DFT results

Formula & Space group & System & Theory & Remark & Result \\
\hline
NbIrNiAl & P4₂/mmc, tetragonal & - & r2SCAN & - & density ρ 10.77 g cm⁻³; mean nearest-neighbour distance 2.655 angstrom; cell parameter a 4.492 angstrom; length of lattice vector c 5.666 angstrom; mean bond length between the Ni site and its 14 nearest neighbours 2.829 angstrom \\
Cd₃BN₃ & P4/mmm, tetragonal & - & PBEsol & - & density ρ 6.959 g cm⁻³; mean nearest-neighbour distance 1.894 angstrom; cell parameter a 3.309 angstrom; length of lattice vector c 8.503 angstrom; Cd-site bond distance averaged over the first neighbor shell 2.376 angstrom \\
Sc₆SeTe₈ & P3m1, trigonal & +2% (0001) biaxial strain & LDA & - & calculated band-gap energy 0.54 eV \\
AlTa2W5 & Pm & - & HSE06 & - & cell volume per atom 16.2 Å³/atom \\
RbCd₄P₂As & R-3m, rhombohedral & - & PET-OMat-S (machine-learned potential) & without LO-TO splitting & highest Γ-point phonon frequency 254 cm^-1 \\
CaSe & R-3m, rhombohedral & - & vdW-DF-cx & - & average electron effective mass 0.33 m0 \\
Mg₄CuPdGe₂ & P-6m2, hexagonal & - & r2SCAN & - & formation enthalpy -0.23 eV/atom \\
Zr₆FeGaSn & P-6, hexagonal & -3% (0001) biaxial strain & PET-OMAD-S (machine-learned potential) & - & E(ε) − E(0) 10.16 meV atom⁻¹; direction-averaged in-plane stress σip (positive for tension) -2.096 GPa \\
Li2HgGeS2Se2 & Fmm2 & on the lattice of Li2HgSiS2Se2 & revTPSS & - & calculated Eg (direct) 1.374 eV \\
SiSn & I-4, tetragonal & +0.8% (001) biaxial strain & PBEsol & - & harmonic mean of the directional hole effective masses 0.096 m0; E(ε) − E(0) 1.078 meV atom⁻¹; direction-averaged in-plane stress σip (positive for tension) 0.811 GPa \\
LiBrF₆ & R-3m, rhombohedral & - & RS-DDH & - & calculated band-gap energy 6.82 eV \\
Ba₂ZnBi₂ & Ibam, orthorhombic & +2.4% uniaxial deformation along [010], cell otherwise fixed & MACE-MPA-0 (machine-learned potential) & - & E(ε) − E(0) 3.689 meV atom⁻¹; uniaxial tensile stress (negative in compression) 1.220 GPa \\
Mg₃CdBeSeTe₄ & Cm, monoclinic & - & HSE06 & - & calculated Eg (direct) 2.387 eV \\
LaYScAlO₆ & R3, rhombohedral & -1.5% uniaxial deformation along [11-20], cell otherwise fixed & HSE06 & - & calculated band-gap energy 6.03 eV \\
Sr2CoPd3Ga4 & P-4m2 & - & r2SCAN & doubtful: it relaxed to a cell whose proportions differ from the given one's by over 8% & cell volume per atom 19.7 Å³/atom \\
cation-ordered rock-salt Li₃NbO₄ & - & - & PBEsol & - & strong-absorption edge at α = 10 × 10⁴ cm⁻¹ 4.500 eV; reflectance at 589 nm 14.61 %; RI at 589 nm 2.238; optical extinction coefficient at a wavelength of 589 nm 0.000; RI at 193 nm 1.756; optical extinction coefficient at a wavelength of 193 nm 1.020 \\
InAl₂P₂As & P3m1, trigonal & - & PBEsol & - & harmonic mean of the directional hole effective masses 0.246 m0 \\
Ti₃VMo₄Pd₄ & P-1, triclinic & - & r2SCAN & - & formation enthalpy -0.37 eV/atom \\
Cr₂Ni₂C & R-3m, rhombohedral & using the Cr₂Rh₂C cell parameters & r2SCAN & - & density of states N(E) averaged over approximately EF ± 0.2 eV 1.102 states/eV per atom; spin polarization P close to the Fermi level 15.67 %; largest single-site spin moment (m_max) 1.727 Bohr magnetons \\
Co2Ag3Cu3 & Amm2 & +3% shear strain between [010] and [001] & r2SCAN & - & density of states N(E) averaged over approximately EF ± 0.2 eV 0.425 states/eV per atom; spin polarization P close to the Fermi level -35.15 %; largest single-site spin moment (m_max) 1.873 Bohr magnetons; E(ε) − E(0) 3.079 meV atom⁻¹; shear stress 2.333 GPa \\
Ca₂ScAgTe₄ & P2/m, monoclinic & - & HSE06 & - & calculated band-gap energy 0.92 eV \\
Ta5WMn4 & P4/mmm & at 12 GPa & r2SCAN & - & cell volume per atom 14.1 Å³/atom \\
PdNi₇Si₈ & Cm, monoclinic & +2% (010) biaxial strain & r2SCAN & - & density of states N(E) averaged over approximately EF ± 0.4 eV 0.294 states/eV per atom; E(ε) − E(0) 3.572 meV atom⁻¹; direction-averaged in-plane stress σip (positive for tension) 1.863 GPa \\
SiGeO₄ & I-4, tetragonal & shear strain of +1.8% between the [100] and [001] directions & HSEsol & doubtful & harmonic mean of the directional hole effective masses 4.870 m0 \\